Calculated properties

## La2Ru2GaSn (#8)
r²SCAN results
C46: 7.5 GPa

## AgCuS4 (#13)
r²SCAN results
C46: -5.1 GPa

## C16H10S2 (#2)
r2SCAN+rVV10 results
C44: 5.1 GPa
C55: 10.0 GPa
C66: 2.8 GPa
C14: -0.9 GPa
C15: 2.8 GPa
C16: 0.1 GPa

## Ca(PF6)F (#2)
r²SCAN results
C45: -2.6 GPa
C46: 4.1 GPa
C56: -2.2 GPa

## C20H36N4O10 (#2)
r2SCAN+rVV10 results
C45: -3.1 GPa
C46: -2.4 GPa
C56: 10.3 GPa

## MgAl2Si6O16 (#1)
r²SCAN results
C11: 112 GPa
C12: 26.3 GPa
C13: 30.4 GPa
C22: 93.8 GPa
C23: 16.7 GPa
C33: 66.8 GPa

## Ba3Sr2CaTe6 (C2/m)
r2SCAN+rVV10 results
C11: 79.6 GPa
C12: 11.9 GPa
C13: 13.9 GPa
C22: 60.8 GPa
C23: 32.0 GPa
C33: 59.4 GPa

## Na3P3O6N3H3·H2O (#5)
r²SCAN results
C11: 76.1 GPa
C12: 25.2 GPa
C13: 21.5 GPa
C22: 63.6 GPa
C23: 25.3 GPa
C33: 81.7 GPa

## C13H12N4O (P21)
r2SCAN+rVV10 results
C46: 1.0 GPa

## Ti3Te2Se2 (#12)
r²SCAN results
C46: 1.7 GPa

## Y2Fe2Si2C (C2/m)
r²SCAN results
C44: 102 GPa
C55: 69.2 GPa
C66: 76.9 GPa
C15: 15.7 GPa
C25: 5.3 GPa
C35: -24.8 GPa

## Tl(H2S)(SH) (#2)
r2SCAN+rVV10 results
C44: 4.6 GPa
C55: 11.0 GPa
C66: 4.5 GPa
C14: 1.3 GPa
C15: -0.1 GPa
C16: -2.2 GPa